Mg2GeSiN4 (Pc) was studied in r2SCAN, where its magnetic moment equals 0.00 μB per atom.